crystal; case; method; remark; high-frequency dielectric constant perpendicular to the c axis; ε∞ parallel to c
AlN (wurtzite), Lu content 16.7% of cation sites; (0001)-oriented film at -2% biaxial strain, single Al40Lu8N48 special quasirandom structure; r²SCAN+rVV10; this method missed its lab check; 4.62; 4.81
wurtzite GaN with Zn on 8.33% of the cation sites and Si on 8.33% of the cation sites; (0001) film at -2% biaxial strain, one quasi-random Ga40Zn4Si4N48 cell; DFT-r2SCAN; the same calculation in r2SCAN+rVV10 missed its lab check; 5.21; 5.55
GaN (wurtzite), Nd content 4.17% of cation sites; cell and ions relaxed to zero stress, single Ga46Nd2N48 SQS cell; DFT-HSE06; the same calculation in r2SCAN+rVV10 missed its lab check; 5.24; 5.36
wz-GaN:Li,Hf with 8.33% Li and 16.7% Hf as percentages of all cation sites; cell and ions relaxed to zero stress, single Ga36Hf8Li4N48 SQS cell; DFT-r2SCAN; the same calculation in r2SCAN+rVV10 missed its lab check; 5.63; 5.82